Computed values

MgPdInSn in P3m1 / HSE06 / density of states within about 0.2 eV of the Fermi level: 0.318 states/eV per atom / mean Fermi velocity: 9.374 10⁵ m/s
La2AuAl7 in P4mm / PBEsol (remark: doubtful: the average over energy may be far from the value at the Fermi level itself, and can even change the other way) / density of states within about 0.2 eV of the Fermi level: 0.399 states/eV per atom
iridium rhodium zinc silicide (IrRhZn4Si2) in P-6m2 / PBEsol / density of states within about 0.2 eV of the Fermi level: 0.180 states/eV per atom / shear modulus (Hill average): 68.27 GPa / Young's modulus (Hill average): 179.4 GPa / elastic constant C11: 299.0 GPa / elastic constant C12: 178.4 GPa / elastic constant C13: 63.54 GPa
Hf-Zr-Mo-Ir compound HfZrMoIr in F-43m / LDA / density of states within about 0.2 eV of the Fermi level: 0.795 states/eV per atom / mean Fermi velocity: 4.003 10⁵ m/s
Zn-Ni-Cu compound ZnNi2Cu3 in P6/mmm, fixed MgNi2Cu3 cell / r2SCAN / density of states within about 0.2 eV of the Fermi level: 0.485 states/eV per atom / largest spin moment on one atom: 0.000 μB
magnesium hafnium nitride (MgHf3N4) in Pm-3m / LDA / density of states within about 0.2 eV of the Fermi level: 0.151 states/eV per atom
Hf-Nb compound HfNb2 in Cmmm, fixed TaNb2 cell / HSE06 / density of states within about 0.2 eV of the Fermi level: 0.946 states/eV per atom
W-Mn-Ni-Al compound WMnNiAl in F-43m / SCAN / density of states within about 0.2 eV of the Fermi level: 0.995 states/eV per atom / mean Fermi velocity: 2.788 10⁵ m/s